Computed values

| Formula | Space group | System | Theory | Remark | Result |
|---|---|---|---|---|---|
| Rb2SbF5 | Cmcm, no. 63 | (001) surface plane, slab thickness = 6.8 Å | r2SCAN meta-GGA | - | electron affinity 1.33 eV |
| AlIrMo4Nb2 | Pm, no. 6 | neutral Nb vacancy (site 1 of 2), 32-atom simulation cell, with respect to the elemental phases | DFT-LDA | doubtful: it includes the strain energy of another functional's geometry | defect formation energy 3.64 eV |
| delafossite CuSmO2 | - | - | HSE06 hybrid DFT | - | calculated band gap 0.00 eV |
| Ga2Pt2CaBa | P-3m1, no. 164 | - | r2SCAN+SOC | - | density of states within about 0.4 eV of the Fermi level 0.545 states/eV per atom |
| Pb4SSeTe2 | Cm, no. 8 | - | DFT (PBEsol) | - | energy of formation -0.44 eV/atom |
| Ta3Mo3Al2C4 | P-3m1 | - | r2SCAN meta-GGA | - | lattice constant a 3.070 Å; lattice constant c 18.82 Å |
| GaIn2BSb4 | Pmm2, no. 25 | - | DFT (PBEsol) | - | density of states within about 0.4 eV of the Fermi level 0.098 states/eV per atom |
| Cu3Au-type Ir3Ti | - | W atom occupying an Ir lattice site, on 1 of 24 sublattice sites | DFT (PBEsol) | - | substitution energy 1.06 eV |
| Ca2H3Br | P-3m1 | neutral Ca vacancy, 54-atom cell | DD-r2SCANH | doubtful: the cell, or its vacuum, may be too small for this result | calculated widest gap near the Fermi level 4.496 eV; calculated gap between filled and empty levels 4.496 eV |
| Sn5Ge8Si | Cm, no. 8 | In atom occupying a Sn lattice site (site 2 of 5), on 1 of 15 sublattice sites | r2SCAN+SOC | doubtful: it includes the strain energy of another functional's geometry | substitution energy 0.23 eV |
| AlInSc | P-6m2, no. 187 | (11-20) surface plane, slab thickness = 13.9 Å | r2SCAN meta-GGA | - | work function 4.29 eV |
| Ge6SnTe8 | R-3, no. 148 | - | r2SCAN+rVV10 | - | volume 30.9 Å³/atom |
| MoSrF6 | Fm-3m, no. 225 | - | HSE06 hybrid DFT | - | largest spin moment on one atom 1.757 μB |
| Pd3NiSe8 | C2/m | S substituting for Se (site 2 of 3), 1 in 24 | DFT-LDA | doubtful: it includes the strain energy of another functional's geometry | substitution energy -0.20 eV |
| Ag2CaGeSi | I4mm, no. 107 | (100) surface plane, slab thickness = 8.5 Å | DFT (PBEsol) | - | calculated band gap 0.00 eV |
| Cu4Sc2Lu2O4SeS3 | I4mm, no. 107 | - | SevenNet-0 (machine-learned potential) | - | highest zone-centre vibration of the computed cell 588.5 cm⁻¹ |
| rhombohedral BiBaO3 | - | - | HSE06 hybrid DFT | - | calculated widest gap near the Fermi level 1.015 eV; calculated gap between filled and empty levels 1.015 eV |
| AgS2 | Cc | neutral S vacancy (site 4 of 4), 36-atom cell | r2SCAN meta-GGA | - | calculated widest gap near the Fermi level 1.422 eV; calculated gap between filled and empty levels 1.422 eV |
| Cu8Pt3 | C2/m, no. 12 | - | r2SCAN+SOC | - | density of states within about 0.4 eV of the Fermi level 0.372 states/eV per atom |
| Al8CuPt2Ru | P422, no. 89 | Co atom occupying a Pt lattice site (next to 8 Al and 2 Cu), on 1 of 8 sublattice sites | DFT (PBEsol) | doubtful: the cells may differ in a second way, such as a distortion that only some of them made, so their differences needn't come from the stated change | density of states within about 0.4 eV of the Fermi level 0.457 states/eV per atom |
| In3RhCa3Ge2 | P-62m, no. 189 | (10-10) surface plane, slab thickness = 6.3 Å | r2SCAN meta-GGA | - | mean distance to the nearest neighbour 2.897 Å; distance between the film's outermost nuclei 5.174 Å; shortest distance between two atoms 2.830 Å |
| SnBePAs | I2_12_12_1, no. 24 | Bi atom occupying a Sn lattice site, on 1 of 10 sublattice sites | HSE06 hybrid DFT | - | calculated gap between filled and empty levels 0.426 eV; net spin moment of the cell 1 μB; largest spin moment on one atom 0.116 μB |
| MgCd2S3 | Cmc21 | (100) surface, 12.2 Å film | WC | - | calculated band gap 2.27 eV |
| Au4Ca5Ge | P4/mmm, no. 123 | (101) surface plane, slab thickness = 10.4 Å | r2SCAN+SOC | doubtful: it includes the strain energy of another functional's geometry | surface energy 0.97 J/m2 |
| FeAuZn | P4/nmm | - | PBEsol+DMFT | - | largest lasting moment of a d shell in the paramagnet 1.799 μB; largest instantaneous moment of a d shell 2.339 μB; mass enhancement of the quasiparticles 4.571 |
| Au2MnMg | P4/mmm, no. 123 | Re atom occupying a Mn lattice site, on 1 of 8 sublattice sites | DFT (PBEsol) | doubtful | lattice constant a 3.064 Å; lattice constant c 6.991 Å; mean distance from the doped site to its 8 nearest neighbours 2.784 Å; change in volume per atom -0.538 % |
| CaMg3F8 | Immm | - | PBE0 | - | calculated band gap 9.85 eV |
| VMo2O6 | P4_2/mnm, no. 136 | (001) surface plane, slab thickness = 8.3 Å | DFT (PBEsol) | - | work function 3.97 eV |
| Ca4Tl4S4BrCl3 | R3m | - | HSE06 hybrid DFT | doubtful: it includes the strain energy of another functional's geometry | energy of mixing from CaTlSCl and CaTlSBr in the R3m structure 0.142 meV/atom |
| ordered Cd0.4Zn0.6Se | R3m, no. 160 | Cu atom occupying a Cd lattice site (site 2 of 2), on 1 of 6 sublattice sites | HSE06 hybrid DFT | - | calculated widest gap near the Fermi level 1.571 eV; calculated gap between filled and empty levels 0.000 eV |
| SrGeF | - | slab cut parallel to the (11-20) plane, thickness t ≈ 8 Å (ordered-cell indices), Pb substitution at the outermost Ge sites | HSEsol | - | calculated smallest direct gap 0.491 eV |
| Sr2Au4Al3Ge | P-4m2 | - | HSE12s | - | density of states within about 0.4 eV of the Fermi level 0.358 states/eV per atom |